Computed values

## OH-terminated amorphous SiO2 (4.1 OH nm⁻²), surface O atom (bonded to H and Si, and to Al of the adsorbate; donating an H bond to O; 0.1 Å below the adsorbate-free surface's top heavy atom) beside intact adsorbed AlMe2Cl, 0.69 nm⁻² coverage
r²SCAN+rVV10 results
remark: one small patch, and a learned potential made the glass; the surface is metastable, as it has a lower form
bond length d(O-H): 1.02 angstrom
bond length d(O-Si): 1.64 angstrom
surface–adsorbate O–Al bond length: 1.93 angstrom
d(H···O) of the donated H-bond: 1.50 angstrom

## surface-hydroxylated (0001) α-Al2O3 (areal density of bridging OH = 15.3 nm⁻²), surface O atom (bonded to H and 2 Al, and to Zr of the adsorbate; donating 2 H bonds to O; level with the adsorbate-free surface's top heavy atom; one of 3 alike) beside intact adsorbed ZrBr4, 0.73 nm⁻² coverage
r²SCAN+rVV10 results
bond length d(O-H): 0.99 angstrom
length of the shortest oxygen–aluminum bond: 1.90 angstrom
maximum bond distance r_max(O–Al): 2.01 angstrom
surface–adsorbate O–Zr bond length: 2.28 angstrom
closest H···O contact among donated hydrogen bonds: 2.01 angstrom

## bare (001) surface of monoclinic HfO2, O atom (bonded to H and C, and to Hf of the surface; donating an H bond to O) of intact adsorbed acetic acid, 0.95 nm⁻² coverage
r²SCAN+rVV10 results
remark: the surface is metastable, as it has a lower form; at best metastable, as a reacted form is lower; a bond of the surface opens
bond length d(O-H): 0.98 angstrom
bond length d(O-C): 1.49 angstrom
interatomic distance of the O-Hf bond (adsorbate to substrate): 2.27 angstrom
d(H···O) of the donated H-bond: 2.20 angstrom
vertical distance above the highest heavy atom of the adsorbate-free surface: 0.7 angstrom